According to DFT (PBEsol), orthorhombic Ca₄PSbO in Amm2 (ordered Amm2 structure with 67% unlike-atom pairs) has a crystal density of 3.384 g/cm^3, an average nearest-neighbor distance of 2.582 Å, an a-axis lattice constant of 6.438 Å, a length of lattice vector b of 6.456 Å and a lattice parameter c of 15.54 Å.
At the DFT (PBEsol) level, orthorhombic AlNbO₂Se₂ in Cmmm shows a crystal density of 5.627 g/cm^3, an average nearest-neighbor distance of 2.119 Å, an a-axis lattice constant of 6.154 Å, a length of lattice vector b of 8.728 Å, a lattice parameter c of 3.405 Å and a ⟨d⟩ from the Nb site to its 4 NNs of 2.083 Å.
According to DFT (PBE), scheelite NaReO₄ has a crystal density of 5.043 g/cm^3, an average nearest-neighbor distance of 1.883 Å, an a-axis lattice constant of 5.510 Å, a lattice parameter c of 11.85 Å and a ⟨d⟩ from the Na site to its 8 NNs of 2.651 Å. In the lab, NaReO4 (I41/a) shows a density of 5.39 g/cm³ and a = 5.373, c = 11.763 Å (tetragonal).
At the DFT (PBE) level, SnSi3O8 in C2 shows a crystal density of 2.812 g/cm^3, an average nearest-neighbor distance of 1.657 Å, an a-axis lattice constant of 7.319 Å, a length of lattice vector b of 7.286 Å, a lattice parameter c of 7.330 Å and a conventional-cell β of 90.44 deg.
At the PBE+D3(BJ) level, Na2Ga2Se3Te in R3m shows a crystal density of 4.296 g/cm^3, an average nearest-neighbor distance of 2.712 Å, an a-axis lattice constant of 3.746 Å, a lattice parameter c of 52.48 Å and a ⟨d⟩ from the Na site to its 4 NNs of 2.963 Å.
At the DFT (PBEsol) level, cubic Ti₃Co₅ in Im3̄m shows a crystal density of 7.694 g/cm^3, an average nearest-neighbor distance of 2.486 Å, an a-axis lattice constant of 5.741 Å and a ⟨d⟩ from the Co site to its 8 NNs of 2.486 Å.
At the DFT (PBE) level, rhombohedral Rb₄PtPdF₁₂ in R3̄m shows a crystal density of 4.248 g/cm^3, an average nearest-neighbor distance of 2.213 Å, an a-axis lattice constant of 6.222 Å, a lattice parameter c of 30.48 Å and a ⟨d⟩ from the Rb site to its 12 NNs of 3.120 Å.
At the DFT (PBEsol) level, rhombohedral CdInAlO₄ in R3m shows a crystal density of 6.148 g/cm^3, an average nearest-neighbor distance of 1.997 Å, an a-axis lattice constant of 3.321 Å, a lattice parameter c of 27.00 Å and a ⟨d⟩ from the Cd site to its 4 NNs of 2.155 Å.